First-principles data

matlockite PbFCl, (100) biaxial strain, ε = -1% / PET-OMAD-S (machine-learned potential) / strain energy: 0.909 meV/atom / average in-plane normal stress (+ tensile, − compressive): -0.760 GPa
trigonal Cl1 Mg2 Sb1 [P3m1, #156] / PBEsol (remark: doubtful) / hole effective mass (harmonic mean over directions): 0.247 m_0